First-principles data

Crystal; Space group; Case; Functional; Result
triclinic ordered GeSe0.75S0.25; P-1; B_S, an ordered alloy; DD-RSH-CAM; "closest boron–selenium distance, charge state +3 2.03 Å; B off-site displacement, q = +3 1.97 Å"
rhombohedral Bi2Se3; R-3m; B on Se's site, on the 3a site with 6 Bi neighbours at a mean 3.07 Å; HSE06; "closest boron–selenium distance, charge state +5 2.07 Å; B off-site displacement, q = +5 4.26 Å; closest boron–selenium distance, charge state +3 2.05 Å; B off-site displacement, q = +3 4.22 Å; closest boron–bismuth distance, charge state -3 2.62 Å; B off-site displacement, q = -3 0.00 Å"